DFT results

Crystal & Space group & Case & Functional & Remark & Result \\
\hline
Y₇Cu₁₆CoO₃₂ & P1, no. 1 & - & r2SCAN+U & the magnetic order is undecided & largest atomic moment 2.66 μB; magnetisation 0.08 T; lead of parallel spins over the best other order -9 meV per magnetic atom \\
Ruddlesden-Popper Ba2SnO4 & I4/mmm & - & the study of doping limits (r2SCAN, against HSE06's band edges) & - & n-type doping limit below the conduction-band bottom 0.04 eV; p-type doping limit above the valence-band top 0.82 eV; lower doping limit 0.04 eV \\
Fe₇Ir & P6̄m2, no. 187 & - & DFT-r2SCAN & - & volume 12.6 Å³ per atom \\
Y3CuGe2 & Pnma & (013) surface & r2SCAN+rVV10 & - & work function 3.63 eV \\
CaMgSi (calcium magnesium silicide) & Pnma, no. 62 & (102) facet & DFT-PBEsol & - & work function 3.08 eV \\
Cu₂CdSnSe₂S₂ & C2, no. 5 & lithium interstitial (Liᵢ) & the study of a defect (r2SCAN, against HSE06's band edges) & - & defect's formation energy in mid-gap, under the growth that favours it 0.64 eV; interstitial's formation energy in mid-gap, from its element -1.26 eV \\
LaRh₅P₂ & Immm, no. 71 & (121) facet & DFT-r2SCAN & - & work function 4.27 eV \\
Ba₃In₃Al₂ & Cmcm, no. 63 & - & DFT-r2SCAN & - & net magnetic moment 0.00 μB per atom \\